According to DFT-PBEsol, Ca$_4$MgSe$_5$ (R$\bar{3}$m, #166) has a zero-frequency electronic refractive index (directional average) of 2.455 and an optical birefringence (extraordinary minus ordinary) of 0.002.